Computed values

We ran r2SCAN ΔSCF on a Na–Pt defect pair (Na(i)–Pt(Si)) in diamond cubic elemental silicon in Fd-3m, #227 (charge -1, atom: Na with 9 Si at 2.51 to 2.85 Å and 1 Pt at 2.67 Å, part of the defect) (remark: such values missed their lab check, which had only other elements; the ground state's spin is unsure; one k-point can split like atoms by about 0.3 eV) and found that its Na 1s XPS chemical shift vs. interstitial Na (q = +1) is -0.86 eV, its initial-state contribution to the Na 1s core-level shift relative to interstitial Na in charge state +1 is -0.85 eV and its final-state relaxation contribution to the Na 1s BE shift (reference: Na interstitial at charge +1) is -0.01 eV.